RbNaPb2F6 in P4/mmm / SevenNet-l3i5 (machine-learned potential) (remark: doubtful: it relaxed to a cell whose proportions differ from the given one's by over 8%) / average volume per atom: 22 Å^3/atom